DFT results

HSE run on Ca2CdAsSb (space group Cmc2_1, #36), (100)-oriented surface, 6.6-Å-thick slab finished: surface formation energy = 0.80 J m-2
LDA+U run on rock-salt SrO (space group Fm-3m), Ti substituting for Sr, 1 in 16 (remark: doubtful: the moment doesn't fit the electron count, so bands are partly filled on this k-mesh) finished: net spin magnetic moment per cell = 1.778 μ_B, highest spin magnetic moment among all atomic sites = 1.272 μ_B
HSE run on MnCo4 (space group I4/m), (110) surface, 11.6 Å film finished: net magnetization = 2.31 μB per atom
N12 run on HfCoIn5 (space group P4/mmm, #123), neutral In vacancy (12-fold site), simulation box of 28 atoms finished: density of electronic states g(E) within roughly 0.4 eV on either side of the Fermi level = 0.479 states/eV per atom
DFT-LDA run on cubic Cu3N finished: theoretical HOMO-LUMO gap = 0.000 eV, theoretical widest band gap in the vicinity of the Fermi level = 0.240 eV [lab value: band gap = 1.75 eV]
MS-PBEl run on Hf3Ti3Al2 (space group Pmm2, #25) finished: density of electronic states g(E) within roughly 0.4 eV on either side of the Fermi level = 0.911 states/eV per atom
optB86b-vdW run on La2Pt4GaAl3 (space group P-4m2, #115), neutral H interstitial defect, 40 atoms per supercell, pure elements as reference (remark: doubtful: it includes the strain energy of another functional's geometry) finished: formation energy E_f = 0.00 eV
r²SCAN run on CaLa2In (space group P4/mmm, #123), neutral La on the In site, simulation box of 32 atoms finished: density of electronic states g(E) within roughly 0.4 eV on either side of the Fermi level = 1.089 states/eV per atom
PET-OMAD-S (machine-learned potential) run on Sc2Ru4GaAl (space group P4/mmm, #123), Cd-for-Ga substitution, 1/4 substitution finished: energy of substitution = 1.98 eV
HSE run on Pt5NiCu4 (space group P4/mmm, #123), (110)-oriented surface, 5.8-Å-thick slab (remark: doubtful) finished: density of electronic states g(E) within roughly 0.2 eV on either side of the Fermi level = 0.348 states/eV per atom
MVS run on Ba3Au (space group R-3m), (11-20) surface, 11.5 Å film finished: density of electronic states g(E) within roughly 0.2 eV on either side of the Fermi level = 1.331 states/eV per atom
r²SCAN+D3(BJ) run on Ga6Te3Se2S (space group Cm, #8), neutral Se vacancy (site 2 of 2), simulation box of 36 atoms finished: average outward movement of the atoms coordinating the defect site = -0.213 angstrom, displacement d_max of the most displaced host atom = 0.587 angstrom
HISS run on GaAlBi2 (space group R3m), (11-20) surface, 6.7 Å film (remark: doubtful) finished: EA = 4.36 eV
LAK run on ScSb3Se4Te2, Ge-for-Sb substitution (site 3 of 3) in a sheet, 1/6 substitution finished: theoretical widest band gap in the vicinity of the Fermi level = 1.163 eV, theoretical HOMO-LUMO gap = 0.000 eV
rev-vdW-DF2 run on Ti3Al (space group P63/mmc), Sr substituting for Ti, 1 in 18 (remark: doubtful) finished: net spin magnetic moment per cell = 0.214 μ_B, highest spin magnetic moment among all atomic sites = 0.030 μ_B
MACE-MPA-0 (machine-learned potential) run on Mn4FeNi5 (space group P2/m, #10) finished: cell volume per atom = 11.1 Å³/atom